First-principles data

We ran harmonic transition-state theory on RPBE//rev-vdW-DF2 on the elementary step TaCl₄* + * → TaCl₃* + Cl* on Al₃Ta(110) with Al termination (remark: the program warned about an electronic state) and found that its log10(k_1/s⁻¹), forward step, T = 200 °C is 8.2, its log10(k_1/s⁻¹), forward step, T = 300 °C is 9.1 and its log10(k_1/s⁻¹), forward step, T = 400 °C is 9.7.

When the reaction Ru(EtCp)2* + O* → Ru(EtCp)* + cyclo[C(CH2CH3)(O)CHCHCHCH]* on Ru(0001) is calculated with harmonic transition-state theory on optB88-vdW//rev-vdW-DF2 (remark: the same calculation in rev-vdW-DF2 missed its lab check on barriers; the path may rise further; only an estimate, as no saddle converged), the log10 of the forward reaction rate per site in s⁻¹ at unit coverages and 200 °C is 1.0, the log10 of the forward reaction rate per site in s⁻¹ at unit coverages and 300 °C is 3.0, the log10 of the forward reaction rate per site in s⁻¹ at unit coverages and 400 °C is 4.4 and the common logarithm of the rate constant of the back reaction in s⁻¹ per site, at 300 °C and unit coverages is -3.9.

We ran harmonic transition-state theory on optB88-vdW//rev-vdW-DF2 on *Mo(CH₃NCH₂) → *Mo + *CH₃NCH₂ on Mo(321) (remark: the same calculation in rev-vdW-DF2 missed its lab check on barriers; an earlier saddle may be higher) and found that its log10(k_1/s⁻¹), forward step, T = 200 °C is 10.1, its log10(k_1/s⁻¹), forward step, T = 300 °C is 10.6, its log10(k_1/s⁻¹), forward step, T = 400 °C is 10.9 and its common logarithm of the rate constant of the back reaction in s⁻¹ per site, at 300 °C and unit coverages is 10.8.

We ran harmonic transition-state theory on r²SCAN+rVV10//rev-vdW-DF2 on *RhH(PF₃)₂ → *Rh(PF₃)₂ + *H over Rh(111) (remark: the same calculation in rev-vdW-DF2 missed its lab check on barriers; a bond is so stretched that an adsorbate may be little more than its pieces; a ligand is bound by another atom than usual; the slab's lower magnetic state isn't used) and found that its log10(k_1/s⁻¹), forward step, T = 200 °C is 10.6, its log10(k_1/s⁻¹), forward step, T = 300 °C is 11.1 and its log10(k_1/s⁻¹), forward step, T = 400 °C is 11.4.

When H loss from CH₂NH* to give CH₂N* and H* on the Si-terminated (210) facet of HfSi (axis convention b < c < a) is calculated with harmonic transition-state theory on optB88-vdW//rev-vdW-DF2 (remark: the same calculation in rev-vdW-DF2 missed its lab check on barriers), the log10(k_1/s⁻¹), forward step, T = 200 °C is 3.9, the log10(k_1/s⁻¹), forward step, T = 300 °C is 5.6, the log10(k_1/s⁻¹), forward step, T = 400 °C is 6.8, the common logarithm of the rate constant of the back reaction in s⁻¹ per site, at 300 °C and unit coverages is 2.2 and the common logarithm of the reaction probability per molecule striking the surface from the gas at 300 °C is 0.0.

We ran harmonic transition-state theory on optB88-vdW//rev-vdW-DF2 on *Al(CH₃)₃Cl → *Al(CH₃)₃ + *Cl over W(110) (remark: the same calculation in rev-vdW-DF2 missed its lab check on barriers; a bond is so stretched that an adsorbate may be little more than its pieces; the barrier may be far too high, as the path may not begin at the reactant's lowest pose; further bonds break past the saddle) and found that its log10(k_1/s⁻¹), forward step, T = 200 °C is 0.8, its log10(k_1/s⁻¹), forward step, T = 300 °C is 3.2 and its log10(k_1/s⁻¹), forward step, T = 400 °C is 4.8.

When the reaction TiCpNCl* → TiCpN* + Cl* on N/Ti-terminated TiN(100) is calculated with harmonic transition-state theory on RPBE//rev-vdW-DF2, the log10(k_1/s⁻¹), forward step, T = 200 °C is 1.9, the log10(k_1/s⁻¹), forward step, T = 300 °C is 3.9, the log10(k_1/s⁻¹), forward step, T = 400 °C is 5.3 and the common logarithm of the rate constant of the back reaction in s⁻¹ per site, at 300 °C and unit coverages is 8.7.

We ran harmonic transition-state theory on RPBE//rev-vdW-DF2 on the reaction AlH(N(CH3)3)* → Al(N(CH3)3)* + H* on Al-terminated RuAl(100) and found that its log10(k_1/s⁻¹), forward step, T = 200 °C is 6.7, its log10(k_1/s⁻¹), forward step, T = 300 °C is 7.9, its log10(k_1/s⁻¹), forward step, T = 400 °C is 8.8 and its common logarithm of the rate constant of the back reaction in s⁻¹ per site, at 300 °C and unit coverages is 8.6.

When *CCO → *C2 + *O over Cu(111) is calculated with harmonic transition-state theory on RPBE//rev-vdW-DF2, the log10(k_1/s⁻¹), forward step, T = 200 °C is -24.4, the log10(k_1/s⁻¹), forward step, T = 300 °C is -18.1, the log10(k_1/s⁻¹), forward step, T = 400 °C is -13.6 and the common logarithm of the rate constant of the back reaction in s⁻¹ per site, at 300 °C and unit coverages is 0.2.

When the elementary step CH₃C* + * → CH₂C* + H* on Mo₅Si₃(110) with Si termination is calculated with harmonic transition-state theory on rev-vdW-DF2 (remark: this method missed its lab check on barriers), the log10(k_1/s⁻¹), forward step, T = 200 °C is 7.3, the log10(k_1/s⁻¹), forward step, T = 300 °C is 8.2, the log10(k_1/s⁻¹), forward step, T = 400 °C is 8.8 and the common logarithm of the rate constant of the back reaction in s⁻¹ per site, at 300 °C and unit coverages is 8.4.

We ran harmonic transition-state theory on optB88-vdW//rev-vdW-DF2 on the reaction Ti(N(CH3)2)2Cl2* + SiI3* → Ti(N(CH3)2)2Cl* + SiClI3* on Si-terminated C54-TiSi2(111) (remark: the same calculation in rev-vdW-DF2 missed its lab check on barriers; a lower path, on which other bonds change too, may exist; further bonds break past the saddle) and found that its log10 of the forward reaction rate per site in s⁻¹ at unit coverages and 200 °C is -4.9, its log10 of the forward reaction rate per site in s⁻¹ at unit coverages and 300 °C is -1.7, its log10 of the forward reaction rate per site in s⁻¹ at unit coverages and 400 °C is 0.5 and its common logarithm of the rate constant of the back reaction in s⁻¹ per site, at 300 °C and unit coverages is 10.2.

When the dissociation of adsorbed Mo(NH₃)F₃ into adsorbed Mo(NH₃)F₂ and F on Mo/N-terminated β-Mo₂N(001) is calculated with harmonic transition-state theory on RPBE//rev-vdW-DF2, the log10(k_1/s⁻¹), forward step, T = 200 °C is 9.6, the log10(k_1/s⁻¹), forward step, T = 300 °C is 10.1, the log10(k_1/s⁻¹), forward step, T = 400 °C is 10.5 and the common logarithm of the rate constant of the back reaction in s⁻¹ per site, at 300 °C and unit coverages is 8.6.

We ran harmonic transition-state theory on RPBE//rev-vdW-DF2 on F–H bond cleavage in adsorbed HF, leaving F* and H*, on CoSi₂(111) with Si termination and found that its log10(k_1/s⁻¹), forward step, T = 200 °C is 7.9, its log10(k_1/s⁻¹), forward step, T = 300 °C is 8.6, its log10(k_1/s⁻¹), forward step, T = 400 °C is 9.0, its common logarithm of the rate constant of the back reaction in s⁻¹ per site, at 300 °C and unit coverages is 0.6 and its common logarithm of the reaction probability per molecule striking the surface from the gas at 300 °C is -4.7.

When the reaction W(OH)F4* + H* → WF4* + H2O* on Si-terminated tetragonal WSi2(112) is calculated with harmonic transition-state theory on optB88-vdW//rev-vdW-DF2 (remark: the same calculation in rev-vdW-DF2 missed its lab check on barriers; only an estimate, as no saddle converged), the log10 of the forward reaction rate per site in s⁻¹ at unit coverages and 200 °C is -9.2, the log10 of the forward reaction rate per site in s⁻¹ at unit coverages and 300 °C is -4.9, the log10 of the forward reaction rate per site in s⁻¹ at unit coverages and 400 °C is -1.9 and the common logarithm of the rate constant of the back reaction in s⁻¹ per site, at 300 °C and unit coverages is 6.0.

When SiHCl(ads) → SiCl(ads) + H(ads) on Si-terminated IrSi(011) (axes b < a < c) is calculated with harmonic transition-state theory on r²SCAN+rVV10//rev-vdW-DF2 (remark: the same calculation in rev-vdW-DF2 missed its lab check on barriers; the saddle has no imaginary mode on a rigid slab), the log10(k_1/s⁻¹), forward step, T = 200 °C is 9.1, the log10(k_1/s⁻¹), forward step, T = 300 °C is 9.8, the log10(k_1/s⁻¹), forward step, T = 400 °C is 10.2 and the common logarithm of the rate constant of the back reaction in s⁻¹ per site, at 300 °C and unit coverages is 9.7.

When H–N bond scission of NH* to H* + N* over the Al/Ir termination of IrAl(110) is calculated with harmonic transition-state theory on optB88-vdW//rev-vdW-DF2 (remark: the same calculation in rev-vdW-DF2 missed its lab check on barriers), the log10(k_1/s⁻¹), forward step, T = 200 °C is -1.9, the log10(k_1/s⁻¹), forward step, T = 300 °C is 0.8, the log10(k_1/s⁻¹), forward step, T = 400 °C is 2.7 and the common logarithm of the rate constant of the back reaction in s⁻¹ per site, at 300 °C and unit coverages is 2.6.

When CH₃CHCHC(ads) → CH₂CHCHC(ads) + H(ads) on Al-terminated θ-phase CuAl₂(001) is calculated with harmonic transition-state theory on r²SCAN+rVV10//rev-vdW-DF2 (remark: the same calculation in rev-vdW-DF2 missed its lab check on barriers), the log10(k_1/s⁻¹), forward step, T = 200 °C is 0.2, the log10(k_1/s⁻¹), forward step, T = 300 °C is 2.5, the log10(k_1/s⁻¹), forward step, T = 400 °C is 4.1 and the common logarithm of the rate constant of the back reaction in s⁻¹ per site, at 300 °C and unit coverages is 4.5.

We ran harmonic transition-state theory on r²SCAN+rVV10//rev-vdW-DF2 on the surface reaction SiH₃SiH₂SiH₂(ad) → SiH₃SiH₂(ad) + SiH₂(ad) on Si-terminated MoSi₂(101̄1) (hexagonal phase) (remark: the same calculation in rev-vdW-DF2 missed its lab check on barriers; a bond is so stretched that an adsorbate may be little more than its pieces; the saddle has no imaginary mode on a rigid slab; a lower path, on which other bonds change too, may exist; the barrier may be far too high, as the path may not begin at the reactant's lowest pose) and found that its log10(k_1/s⁻¹), forward step, T = 200 °C is 5.7, its log10(k_1/s⁻¹), forward step, T = 300 °C is 7.1, its log10(k_1/s⁻¹), forward step, T = 400 °C is 8.0 and its common logarithm of the rate constant of the back reaction in s⁻¹ per site, at 300 °C and unit coverages is 1.2.

When the surface reaction CH₃CH₂CH₂_ads → CH₃CHCH₂_ads + H_ads on CoAl(110), Al/Co termination is calculated with harmonic transition-state theory on r²SCAN+rVV10//rev-vdW-DF2 (remark: the same calculation in rev-vdW-DF2 missed its lab check on barriers; the slab's lower magnetic state isn't used), the log10(k_1/s⁻¹), forward step, T = 200 °C is 12.5, the log10(k_1/s⁻¹), forward step, T = 300 °C is 12.4, the log10(k_1/s⁻¹), forward step, T = 400 °C is 12.4 and the common logarithm of the rate constant of the back reaction in s⁻¹ per site, at 300 °C and unit coverages is 4.3.

When the surface step AlH(CH₃)₂Br* + ScBr₂* → Al(CH₃)₂Br* + ScHBr₂* on the Al/Sc-terminated (111) face of Al₃Sc is calculated with harmonic transition-state theory on r²SCAN+rVV10//rev-vdW-DF2 (remark: the same calculation in rev-vdW-DF2 missed its lab check on barriers; the saddle is only one stage's, and another may be higher; the barrier may be too low, as DFT didn't follow the whole path; DFT didn't follow the whole path), the log10 of the forward reaction rate per site in s⁻¹ at unit coverages and 200 °C is 13.0, the log10 of the forward reaction rate per site in s⁻¹ at unit coverages and 300 °C is 13.1, the log10 of the forward reaction rate per site in s⁻¹ at unit coverages and 400 °C is 13.0 and the common logarithm of the rate constant of the back reaction in s⁻¹ per site, at 300 °C and unit coverages is 11.8.

We ran harmonic transition-state theory on optB88-vdW//rev-vdW-DF2 on the reaction of adsorbed IrF₆ with adsorbed AlH₂ to form adsorbed IrF₅ and AlH₂F on Ir(111) (remark: the same calculation in rev-vdW-DF2 missed its lab check on barriers; a bond is so stretched that an adsorbate may be little more than its pieces; a lower path, on which other bonds change too, may exist) and found that its log10 of the forward reaction rate per site in s⁻¹ at unit coverages and 200 °C is 10.0, its log10 of the forward reaction rate per site in s⁻¹ at unit coverages and 300 °C is 10.4, its log10 of the forward reaction rate per site in s⁻¹ at unit coverages and 400 °C is 10.7 and its common logarithm of the rate constant of the back reaction in s⁻¹ per site, at 300 °C and unit coverages is -16.3.

When the elementary step CH₃NH₂* + * → CH₃NH* + H* on TaSi₂(101̄2) with Si termination is calculated with harmonic transition-state theory on rev-vdW-DF2 (remark: this method missed its lab check on barriers), the log10(k_1/s⁻¹), forward step, T = 200 °C is 5.0, the log10(k_1/s⁻¹), forward step, T = 300 °C is 6.4, the log10(k_1/s⁻¹), forward step, T = 400 °C is 7.4, the common logarithm of the rate constant of the back reaction in s⁻¹ per site, at 300 °C and unit coverages is -0.8 and the common logarithm of the reaction probability per molecule striking the surface from the gas at 300 °C is -2.1.

When the reaction Co(tmeda)Cl* → CoCl* + tmeda* on Co/Si-terminated CoSi(100) (tmeda: tetramethylethylenediamine) is calculated with harmonic transition-state theory on rev-vdW-DF2 (remark: this method missed its lab check on barriers; the barrier may be far too high, as the path may not begin at the reactant's lowest pose; DFT didn't follow the whole path), the log10(k_1/s⁻¹), forward step, T = 200 °C is 5.1, the log10(k_1/s⁻¹), forward step, T = 300 °C is 6.6, the log10(k_1/s⁻¹), forward step, T = 400 °C is 7.7 and the common logarithm of the rate constant of the back reaction in s⁻¹ per site, at 300 °C and unit coverages is 6.7.

When the transfer of the cyclopentadienyl ring from adsorbed CpAl(N(CH₃)₂)2 to the Al/Rh-terminated RhAl(110) surface to leave adsorbed Al(N(CH₃)₂)2 is calculated with harmonic transition-state theory on rev-vdW-DF2 (remark: this method missed its lab check on barriers; an earlier saddle may be higher), the log10(k_1/s⁻¹), forward step, T = 200 °C is 13.0, the log10(k_1/s⁻¹), forward step, T = 300 °C is 13.1, the log10(k_1/s⁻¹), forward step, T = 400 °C is 13.1, the common logarithm of the rate constant of the back reaction in s⁻¹ per site, at 300 °C and unit coverages is 6.2 and the common logarithm of the reaction probability per molecule striking the surface from the gas at 300 °C is 0.0.